First-principles data

According to DFT-PBEsol, the ScInO(11-20) surface in R-3m (10.3 Å film) has a WF of 3.1 eV. At the r²SCAN+rVV10 level, a neutral interstitial O atom in Ag<sub>12</sub>CuIn<sub>3</sub> in P4/mmm (32-atom cell) shows a density of states within about 0.4 eV of the Fermi energy of 0.288 states/eV per atom.